{"formula": "silicon (Si)", "sg": "No. 227", "case": "B_Si at the perfect screw dislocation, Burgers vector 1/2⟨110⟩, line along ⟨110⟩, core structure: glide set, reconstructed with a double period, one defect per 15.4 Å of line", "xc": "dielectric-dependent r2SCAN hybrid on r2SCAN geometries", "remark": "the same calculation in r2SCAN missed its lab check", "defect–dislocation interaction energy at defect charge q = -1, with attraction counted as positive [eV]": 0.07}